First-principles data

compound, symmetry, case, functional, remark, Se 3d core-level binding energy shift from the defect-free crystal [eV]
2H-WSe2, P6_3/mmc, "tungsten divacancy, 2H polytype, at the measured lattice, charge 0, atom: Se with 2 W at 2.47 to 2.54 Å, 2.5 Å from the defect", PBEsol ΔSCF on r²SCAN geometries, "such values missed their lab check, which had only other elements", -0.97